Computed values

1. Ga vacancy with 2 added H near the amorphous Al2O3/amorphous InGaZnO4 interface, 2.2 Å deep in a-InGaZnO4, measured from interface 1: HISS (remark: one site in one model; shallow levels aren't counted; the passivant doesn't stay bonded at the defect; includes a wider rearrangement of the stack) stable charge state at the VBM of amorphous InGaZnO4 5 e, q at EF = E_CBM of amorphous InGaZnO4 -1 e
2. amorphous Ga-Zn oxide (Ga:Zn = 5:1), O atom (neighbours Ga at 1.85 Å (which has 4 O), Ga at 1.87 Å (4 O), Zn at 2.00 Å (4 O); 2.5 Å from the defect) at an O vacancy holding one H (charge +1; as H on metal; the missing O was bonded to 2 Ga and 1 Zn; nearest metals Ga at 1.7 Å, Zn at 2.0 Å, Ga at 2.5 Å, Ga at 2.8 Å and Ga at 3.2 Å): LAK ΔSCF on r²SCAN geometries (remark: not checked against measurements; a learned potential made the glass; without the cell's charged background, about 0.2 eV higher per unit of positive charge) core-electron binding energy shift ΔCEBE of O 1s from the O mean in the defect-free film 0.42 eV